First-principles data

| crystal | space group | system | method | remark | result |
|---|---|---|---|---|---|
| CrFeTa2 | P4/mmm, #123 | - | SevenNet-0 (machine-learned potential) | - | ΔH_f -0.22 eV/atom |
| antiperovskite Co3InN | - | - | DFT (r2SCAN) | - | volume 11.1 Å3/atom |
| Al3AsBi3In | Pmm2, #25 | - | hybrid DFT (HSE06) | - | ΔH_f -0.13 eV/atom |
| Co4MnSc | F-43m, #216 | using the YMnCo4 cell parameters | DFT (PBEsol) | - | lowest zone-center optical phonon frequency (negative if imaginary) 137.1 cm-1 |
| ZrGe2 | Fddd | on the lattice of TaGe2 | hybrid DFT (HSE06) | - | lowest zone-center optical phonon frequency (negative if imaginary) 126.5 cm-1 |
| IrTi2 | I4/mmm, #139 | - | rev-vdW-DF2 | - | bulk modulus B 189 GPa |
| NaRhSe2 | P-3m1 | - | PET-OMat-S (machine-learned potential) | - | ΔH_f -0.70 eV/atom |
| Cs2F4Sr | I4/mmm, #139 | -1% isotropic strain within the (001) plane | hybrid DFT (HSE06) | - | calculated E_gap 7.66 eV |
| F6NiSr | R-3m, #166 | at 12 GPa | M11 | - | calculated direct band gap 9.638 eV |
| ordered Mg0.75Zn0.25O | C2/m, #12 | (010) in-plane biaxial strain of +1.6%, no out-of-plane cell relaxation | SCAN0 | - | calculated direct band gap 6.483 eV |
| CuIn | P63/mmc, #194 | +3% strain along the [1-100] axis, no transverse cell relaxation | DFT (r2SCAN) | - | average nearest-neighbor distance 2.601 Å; shortest center-to-vertex distance in the Cu coordination polyhedron 2.463 Å; longest Cu bond length in the first coordination shell 2.743 Å |
| AsGaInP | P3m1, #156 | - | GFN1-xTB (tight binding) | without LO-TO splitting | highest optical phonon frequency at Γ 378 cm-1 |